| crystal | case | theory | remark | LTC at 300 K with the defect modelled solely by its mass difference ΔM [W/m-K] |
|---|---|---|---|---|
| 3C-SiC | boron-for-silicon substitution, charge -1, defect conc. 1E20 cm-3, w/o free-carrier scattering | HSE06 (partly with r2SCAN force constants) + T-matrix and Boltzmann transport | the same calculation in r2SCAN missed its lab check on dopants that give free carriers | 449 |